Within transition-state theory on optB88-vdW//r²SCAN+rVV10, the reaction Ru(PhEt)(Et-chd·H)* + H2 → RuH(PhEt)* + Et-chd·H2 on amorphous SiO₂ slab with a coverage of 4.1 OH nm⁻², holding the O-Ru(PhEt)(Et-chd·H)* complex from addition of Ru(PhEt)(Et-chd) to O-H* (10 Pa gas pressure, 1.45 nm² cell) (remark: not checked against measurements; a higher saddle may lie on the way; a lower path may exist; one patch of a glass that a learned potential made; the precursor's own reaction is doubtful; the slab has a lower form) is found to have an Arrhenius Ea of the reaction from the adsorbed state at 250 °C of 0.84 eV, a lg(k/s⁻¹) for the reaction starting from the adsorbed state, 250 °C of 3.5, a log10(k_rev/s⁻¹) at 250 °C of 2.5 and a log10 of the reactive sticking probability at 250 °C of -9.5.
Within transition-state theory on HSE06-D3(BJ)//r²SCAN+rVV10, the reaction Ru(tmm)(CO)2* + H2 → Ru(tmm)(CO)2(H2) (which leaves the surface) on amorphous Si3N4 with 4.3 NH2 and 4.3 NH per nm², carrying the product of Ru(tmm)(CO)3 → Ru(tmm)(CO)2* + CO (1.16 nm² cell, gas at 10 Pa) (remark: not checked against measurements; a higher saddle may lie on the way; its edge-sharing tetrahedra may be unusually reactive; one patch of a glass that a learned potential made; the slab has a lower form) is found to have an Arrhenius Ea of the reaction from the adsorbed state at 250 °C of 1.05 eV, a lg(k/s⁻¹) for the reaction starting from the adsorbed state, 250 °C of 2.7, a log10(k_rev/s⁻¹) at 250 °C of 5.8 and a log10 of the reactive sticking probability at 250 °C of -10.3.